* the reaction Ru(hfac)* → Ru(CF3C(O)CC(CF3)O)* + H* on Ru(0001), hfac: hexafluoroacetylacetonate: harmonic transition-state theory on r²SCAN+rVV10//rev-vdW-DF2 (remark: the same calculation in rev-vdW-DF2 missed its lab check on barriers) log10(k_f/s⁻¹) at 200 °C 10.0, log10(k_f/s⁻¹) at 300 °C 10.5, log10(k_f/s⁻¹) at 400 °C 11.0, log10 of the reverse rate coefficient in s⁻¹ per surface site at 300 °C, for unit coverages of the reacting species 7.5